Simulation summary

## In₅Al₂Sb₇ (space group #1), neutral vacancy on the antimony sublattice (site 4 of 4), 28 atoms per supercell
PBEsol results
computed gap between the highest occupied and lowest unoccupied levels: 0.000 eV

## TiVO₄ (space group #11)
HISS results
computed gap between the highest occupied and lowest unoccupied levels: 4.016 eV
largest atomic spin magnetic moment: 0.791 μB